First-principles data

SevenNet-l3i5 (machine-learned potential) run on orthorhombic LaRuSi2 (space group Cmcm, #63) finished: lowest zone-centre optic mode frequency (negative when imaginary) = 72.75 cm-1
DFT (PBEsol) run on orthorhombic NbW5Mo (space group Fmm2, #42), (010) biaxial strain, ε = -2% finished: calculated E_gap = 0.00 eV
WC run on rock-salt CrC, (001) biaxial strain, ε = -2% (remark: doubtful) finished: maximum local spin moment = 0.000 μ_B
PBEsol+DMFT run on monoclinic Fe2Pt3Ni2 (space group C2/m, #12) finished: highest long-lived on-site d-electron moment in the paramagnetic (PM) phase = 2.496 μ_B, largest instantaneous d-electron local moment = 2.761 μ_B
SevenNet-l3i5 (machine-learned potential) run on trigonal Hf3Ta2VN6 (space group P3m1, #156) finished: E_f = -1.39 eV per atom
PET-OMAD-S (machine-learned potential) run on tetragonal Sc3Cu2Hg (space group P4/mmm, #123) finished: incompressibility = 86 GPa
r2SCAN meta-GGA run on monoclinic RuCuAl4 (space group C2/m, #12), +3% uniaxial strain parallel to [100] finished: V/N = 13.9 A^3/atom
vdW-DF-C09 run on trigonal Ti3MoAl2 (space group P-3m1, #164), +1.5% [0001] uniaxial strain, lateral dimensions fixed (remark: doubtful: the average over energy may be far from the value at the Fermi level itself, and can even change the other way) finished: DOS near EF (about ±0.2 eV) = 0.468 states/eV per atom
DFT-LDA run on orthorhombic Sc2Ni3 (space group Cmce, #64) (remark: doubtful: it includes the strain energy of another functional's geometry) finished: E_f = -0.48 eV per atom
HSE06+D3 run on monoclinic Sc2Sb2Se3Te3 (space group Pm, #6), at 4 gigapascals finished: calculated lowest direct band-gap energy E_dir = 0.624 eV
r2SCAN meta-GGA run on monoclinic ordered Sn1.5Si1.5N4 (space group C2, #5) (remark: doubtful: two programs disagree under PBEsol) finished: E_f = -0.46 eV per atom
r²SCAN-L run on hexagonal Re2GaC (space group P-6m2, #187) (remark: doubtful: it includes the strain energy of another functional's geometry) finished: structural energy difference relative to the P63/mmc form = -153.9 meV atom⁻¹
DFT (PBEsol) run on Ta3Nb4 (space group R3m) finished: E_f = 0.00 eV per atom
GW (G0W0 from PBE) run on trigonal ZrSn2SSe5 (space group P3m1, #156) finished: calculated E_gap = 1.23 eV
HSE06+D3 run on orthorhombic NaNCO (space group Cmcm, #63), at 8 gigapascals finished: effective mass of electrons = 1.12 m0
MACE-MPA-0 (machine-learned potential) run on hexagonal In2SnAs (space group P6_3/mmc, #194) finished: V/N = 26.4 A^3/atom
r2SCAN meta-GGA run on rhombohedral YSc2In2N5 (space group R3m, #160), +2.25% uniaxial strain parallel to [0001] finished: hole conductivity effective mass (directional harmonic mean) = 0.436 m0, E(ε) − E(0) = 6.267 meV atom⁻¹, uniaxial stress (+ tensile, − compressive) = 7.403 GPa
PET-MAD-S 1.6 (machine-learned potential) run on trigonal CsMgBiBr6 (space group P-31c, #163) finished: V/N = 40.4 A^3/atom
r2SCAN meta-GGA run on B5P2AsSb2 (space group R3m) finished: calculated lowest direct band-gap energy E_dir = 1.359 eV
PET-OMat-S (machine-learned potential) run on monoclinic Pb2YNbO6 (space group C2/m, #12) finished: V/N = 14.8 A^3/atom
r2SCAN meta-GGA run on NaSn2As2 (space group R-3m), -0.75% uniaxial strain along [1-100] finished: DOS near EF (about ±0.2 eV) = 0.280 states/eV per atom, E(ε) − E(0) = 0.211 meV atom⁻¹, uniaxial stress (+ tensile, − compressive) = -0.420 GPa
r2SCAN meta-GGA run on hexagonal LiBi (space group P6_3/mmc, #194) finished: E_f = -0.21 eV per atom
HSE06 hybrid DFT run on cubic LiTaPtZn (space group F-43m, #216) finished: crystallographic density Dx = 12.89 g/cm³, mean nearest-neighbor separation = 2.657 Å, lattice parameter a = 6.136 Å, average Ta-site bond length (8 nearest neighbors) = 2.657 Å
EAM (force field) run on tetragonal Ag7Cu (space group P4/mmm, #123), (110) biaxial strain, ε = -1% finished: E(ε) − E(0) = 0.965 meV atom⁻¹, mean biaxial stress (tension positive) = -0.971 GPa
DFT (PBEsol) run on orthorhombic CaIrGaSn (space group Cmc2_1, #36), at 2 gigapascals finished: DOS near EF (about ±0.2 eV) = 0.477 states/eV per atom
evGW0@PBEsol run on tetragonal Hf2RuPdP2 (space group I-42d, #122) finished: calculated E_gap = 0.86 eV
r2SCAN meta-GGA run on Ir5Ni2 (space group I4/mmm), at 2 GPa finished: calculated E_gap = 0.00 eV
DFT (PBEsol) run on orthorhombic PtCo4Ni3 (space group Pmm2, #25) finished: E_f = 0.00 eV per atom
DFT (PBEsol) run on trigonal Mg3Pd4Sn2 (space group P-3m1, #164) finished: V/N = 16.8 A^3/atom
DFT (PBEsol) run on monoclinic HfZr5C3N3 (space group Cm, #8), (001)-plane biaxial strain: -3.6%, cell clamped out of plane finished: DOS near EF (about ±0.4 eV) = 0.292 states/eV per atom, E(ε) − E(0) = 65.84 meV atom⁻¹, mean biaxial stress (tension positive) = -26.00 GPa
revTPSS run on phi-AgIn2 (space group I4/mcm, #140) (remark: doubtful: it includes the strain energy of another functional's geometry) finished: E_f = -0.05 eV per atom
DFT (PBEsol) run on Ti4AgAl5 (space group P4/mmm) finished: E_f = -0.36 eV per atom